Calculated properties

| crystal | symmetry | functional | calculated band-gap energy [eV] |
|---|---|---|---|
| TlCoPaS3 | Cmcm | HSE06 | 1.24 |